We ran r2SCAN+rVV10 on the reaction Si-H + HCl → Si-Cl + H2 of one molecule with one Si-H bond in Si₅₂N₅₆H₁₆ supercell representing Si-rich amorphous SiN:H with 13 at% H (at one 1.5 Å bond picked for a low transition state and for a low product, with the attacked Si bonded to 1 H, 2 N and 1 Si, and the leaving H to 1 Si, at the transition state) (remark: the glass is a bond-switching model) and found that its net atomic charge on the attacked Si (Bader) is 1.87 e, its Bader charge q(H) of the leaving atom is -0.19 e, its QTAIM charge of the molecule's Cl atom is -0.72 e and its Bader charge on the transferred H atom is 0.16 e.
We ran r2SCAN+rVV10 on the reaction NH2N(CH3)2(g) → NH2* + N(CH3)2* (dissociative adsorption; NH2 goes to the As atom and N(CH3)2 to the Ga atom) at two bonded surface atoms (bare Ga and bare As) on clean GaAs(110) (1.35 nm² cell) (remark: not checked against measurements) and found that its binding energy before reaction (negative if bound) is -1.47 eV and its energy change on going from the separated reactants to the product is -1.28 eV.
When Br transfer to the surface (MoO₂Br₂* → MoO₂Br* + Br*) on the Si-terminated (112) slab of tetragonal MoSi₂ with a preadsorbed Mo layer of 19.4 atoms nm⁻² (A = 1.24 nm²) is calculated with rev-vdW-DF2 (remark: this method missed its lab check on clean surfaces' barriers; the surface itself rearranges; an adsorbed state may be short-lived; it may split as it lands; the layer rearranges into a lower form than its reference; only an estimate, as no saddle converged), the transition-state energy relative to the adsorbed reactant is 0.24 eV.
We ran B3LYP-D4/C-PCM on the aqueous species AlCl₂(H₂O)–PH₂ (prior to attack on the bond marked by the dash) and found that its Al–P distance to the leaving group is 2.335 Å.
We ran LAK on r2SCAN geometries on a Ga atom (bonded to 4 O; 3.40 Å from the defect) at an O vacancy holding two H (charge 0; as two H on metals; the missing O was bonded to 2 In and 1 Ga; nearest metals Ga at 1.9 Å, Ga at 2.7 Å, In at 2.9 Å, Ga at 3.2 Å and In at 3.3 Å) in amorphous In-Ga oxide (In:Ga = 1:2) (remark: such values missed their lab check; a learned potential made the glass) and found that its nuclear quadrupole coupling constant C_Q of ⁷¹Ga is 25.1 MHz.
When gaseous SnF4(PMe3) (name: tetrafluoro(trimethylphosphine)tin) is calculated with binary-encounter-Bethe (BEB) theory on G0W0 levels//ωB97X-D3(BJ) (remark: not checked against measurements), the total electron impact ionisation cross-section at 100 eV is 19.5 Å², the total electron impact ionisation cross-section at 200 eV is 16.5 Å², the total electron impact ionisation cross-section at 500 eV is 10.2 Å² and the total electron impact ionisation cross-section at 1000 eV is 6.28 Å².
When the reaction Mo(CH2CHCH2)Cp(CO)2* → Mo(CH2CHCH2)Cp(CO)* + CO* on Mo(110) precovered with 11.4 H per nm² (1.75 nm² cell) is calculated with r2SCAN+rVV10//rev-vdW-DF2 (remark: the same calculation in rev-vdW-DF2 missed its lab check on clean surfaces' barriers; the barrier may be far too high, as the top wasn't joined to the reactant; no saddle, as the path falls straight to the products), the energy of the highest point on the proposed path relative to the gas-phase reactant is -3.25 eV.
When MgAl₂O₄ (magnesium aluminate) (space group No. 227) (spinel, uniaxial-stress tension along [110]) is calculated with r²SCAN (remark: past the first instability in r2SCAN), the Mg-O bond length (most elongated bond of this type) under a tensile strain of 32.5% is 2.448 Å, the Mg-O bond length (most elongated bond of this type) under a tensile strain of 35% is 2.510 Å, the Mg-O bond length (most elongated bond of this type) under a tensile strain of 37.5% is 2.572 Å and the Mg-O bond length (most elongated bond of this type) under a tensile strain of 40% is 2.634 Å.
When silicon on the hafnium site near the interface of a-HfO₂ on a-In₃GaZn₂O₈ (distance to interface 1 = 0.2 Å, in a-In₃GaZn₂O₈, O coordination number 6) is calculated with TASK (remark: one site in one model; shallow levels aren't counted; includes a wider rearrangement of the stack), the thermodynamically stable charge state with EF at the valence band maximum of amorphous In₃GaZn₂O₈ is 2 e and the stable charge state at the CBM of amorphous In₃GaZn₂O₈ is 0.00 e.
When a Ga-for-Si substitution next to a B-for-Si substitution in 4H-silicon carbide (space group No. 186) (4H, charge state -1, S = 1/2, hh configuration on the Si sublattice, approx. C1 symmetry) is calculated with DD-PBE0 on HSE06 geometries, the total spin population on the B atoms is 0.01 electrons, the total spin population on the C atoms is 0.88 electrons, the total spin population on the Ga atoms is 0.06 electrons and the total spin population on the Si atoms is 0.05 electrons.
When a selenium divacancy in sphalerite zinc selenide (charge +2, atom: Zn with 2 Zn at 2.57 to 3.28 Å and 2 Se at 2.58 to 2.75 Å, part of the defect) is calculated with r²SCAN, the net Bader charge on Zn in the ground state is 0.32 e and the change in Zn Bader charge relative to the perfect crystal is -0.48 e.
When SiH₃N(CH₃)₂(ads) → SiH₂N(CH₃)₂(ads) + H(ads) on Mo₃Si(110) (Si termination, O precoverage 16.3 nm⁻²) (A = 1.35 nm²) is calculated with rev-vdW-DF2 (remark: this method missed its lab check on clean surfaces' barriers; the surface itself rearranges; counts from the reactant's rearranged layer; the top may be too high, as its layer is in a higher form than the reactant's; the search may have missed a lower arrangement of the layer; may include a further rebuilding of the surface; any barrier to entering the layer is left out), the transition-state energy referenced to the vapor-phase reactant is -0.88 eV.
When the reaction Zn* + 2 F* + SiCl4(g) → Zn vacancy + ZnFCl(g) + SiFCl3(g) at a top Zn atom (originally bonded to 5 F) on ZnF₂(101) (cell area 1.32 nm²) is calculated with RPBE//r2SCAN+rVV10 (remark: r2SCAN+rVV10 missed its lab check on which materials etch), the energy of the overall reaction per atom removed is 0.97 eV.
We ran GGA-PBEsol on F at the fcc Cu Σ9 (114)[11̄0] symmetric tilt GB (one solute per 1.08 nm² of boundary area) (remark: only its sign in r2SCAN was checked against measurements) and found that its solute-induced change in the work of separation per solute atom in the Rice-Wang model, lowest-energy site on either fracture surface (negative = embrittling) is -2.30 eV.
When the elementary step AlCl₃* → AlCl₂* + Cl* on IrAl(110) (Al/Ir termination, CH₂CHCH₂ precoverage 2.9 nm⁻²) (A = 1.02 nm²) is calculated with r2SCAN+rVV10//rev-vdW-DF2 (remark: the same calculation in rev-vdW-DF2 missed its lab check on clean surfaces' barriers; the saddle has no imaginary mode on a rigid slab; the clean surface's value is doubtful), the ΔETS relative to the clean surface (gas-phase reference for both) is -0.11 eV.
We ran PBEsol on rescaled r2SCAN geometries on a freestanding (100) thin film (t = 1.14 nm) of Rh (rhodium) (space group No. 225) (slab of 6 atomic layers, ordered Cl adlayer (6.9 atoms/nm²) on the top surface, 300 K, transport along [011]) (remark: not checked against measurements; functionals differ widely on its moments) and found that its ballistic conductance per unit width G/W is 20.1 G₀/nm, its Sharvin conductance per unit area is 1.38 ×10¹⁵ S/m², its area-normalized ballistic conductance relative to bulk is 0.591, its fraction of bulk conductivity at the same constant scattering time is 0.386 and its ballistic conductance normalised by that of the bare film for the same transport direction is 0.735.
When a Si atom (bonded to 3 N at 1.72 to 1.82 Å; 1.7 Å from the defect's centre; 0.8 Å into the amorphous Si3N4 from the interface at the N face (000-1) of Al0.25Ga0.75N) at an N vacancy (charge +1; 0.8 Å into the Al0.25Ga0.75N from the interface at the N face (000-1) of Al0.25Ga0.75N) in a stack of Si₃N₄ on the polar planes of Al₀.₂₅Ga₀.₇₅N is calculated with HSE (remark: one small model of the interface), the net charge on Si from ground-state IAO population analysis is 1.13 e.
We ran HSE on nitrogen on the oxygen site near the interface of a-Al₂O₃ on a-InGa₃Zn₂O₈ (1.1 Å deep in the a-InGa₃Zn₂O₈ layer measured from interface 1, bonded to 2 Ga and 1 In) (remark: one site in one model; a metastable level; this method missed its lab check; includes rebonding) and found that its vertical trap level ET − EV(a-InGa₃Zn₂O₈) for charge 0 → -1 is 3.13 eV, its structural relaxation energy after vertical charging, q = 0 to q = -1 is 1.53 eV and its mass-weighted displacement ΔQ between charge states 0 and -1 is 12.3 amu^½ Å.
When the reaction O-GeCl3* + NH3 → O-GeCl2(NH2)* + HCl (co-reactant's ligand exchange; following O-H* + GeCl4 → O-GeCl3* + HCl; the grafted Ge is bonded to one O of the surface) on α-cristobalite SiO₂(101) slab with 4.9 single Si–OH groups per square nanometer of surface (simulation cell of area 1.63 nm²) is calculated with transition-state theory on HSE06-D3(BJ)//r2SCAN+rVV10 with a CCSD(T) cluster correction (remark: r2SCAN+rVV10 missed its lab check on barriers; the products lie above the transition state), the lg(k/s⁻¹) for passage over the barrier from the adsorbed state at 300 °C is 6.8 and the lg(k/s⁻¹) for passage over the barrier from the adsorbed state at 400 °C is 7.6.
When a Si-for-Zn substitution in Zn₄SeS₃ (space group No. 215) (alloy with ordered site occupancies) is calculated with r2SCAN with HSE06 band edges (remark: the host's gap may be too narrow), the (2+/0) level relative to the valence band maximum is 2.08 eV and the (2+/0) level's depth below the conduction band minimum is 0.96 eV.
We ran PBE0-D3(BJ)//ωB97X-D3(BJ) on the gas-phase abstraction Cu(iPr-amd) + Cl → Cu(CH₃CH(CH₃)NC(CH₂)NCH(CH₃)CH₃) + HCl (iPr-amd: N,N'-diisopropylacetamidinate) (remark: the same calculation in ωB97M-V missed its lab check on transition metals' reaction enthalpies) and found that its 298 K reaction enthalpy is -34.7 kJ mol⁻¹.
When gaseous Cu(acac)(CO) (name: (acetylacetonato)(carbonyl)copper) is calculated with G0W0@ωB97X-D3(BJ)//ωB97X-D3(BJ) (remark: not checked against measurements), the binding energy of occupied level 19, counted from the highest, with levels of like energy grouped is 16.9 eV, the binding energy of occupied level 20, counted from the highest, with levels of like energy grouped is 17.5 eV, the binding energy of occupied level 21, counted from the highest, with levels of like energy grouped is 19.0 eV, the binding energy of occupied level 22, counted from the highest, with levels of like energy grouped is 19.9 eV, the binding energy of occupied level 23, counted from the highest, with levels of like energy grouped is 22.4 eV and the binding energy of occupied level 24, counted from the highest, with levels of like energy grouped is 23.7 eV.
We ran r²SCAN on a S-for-N substitution next to a Mn-for-Ga substitution in wurtzite gallium nitride (space group No. 186) (charge +1, Cs symmetry, atom: the defect's S, with 3 Ga and 1 Mn as neighbours) and found that its largest principal self-force constant with all other atoms frozen is 16.6 eV/Å², its middle eigenvalue of the on-site force-constant matrix with all other atoms held fixed is 15.9 eV/Å² and its self-force constant along the softest principal axis with the rest of the lattice frozen is 14.0 eV/Å².
We ran PBE0-D3(BJ)/SMD//B3LYP-D4 on the aqueous oxidation of the Ge-Si bond of Ge(OH)-Si at a corner of a ten-atom cage cut from silicon and capped with H, as on a (111) face, with Si elsewhere (a cluster model of SiGe) by HO2⁻ (3 further explicit waters, etchant at 1 mol/L, multistep oxidation) (remark: this method missed its lab check) and found that its free energy of the pre-reaction complex with respect to the isolated reactants at 25 °C is 1.4 kJ mol⁻¹, its ΔG_TS1 relative to the sum of the isolated reactants (Si–O bond making, T = 25 °C) is 28.5 kJ mol⁻¹, its Gibbs free energy of the intermediate (bond intact) relative to the separated reactants at 25 °C is -1.9 kJ mol⁻¹, its Gibbs energy of the second transition state relative to the separated reactants (Ge-O forms, Ge-Si breaks and O-O breaks, 25 °C) is 27.0 kJ/mol and its G(product complex) − G(separated reactants) at 25 °C is -396.6 kJ mol⁻¹.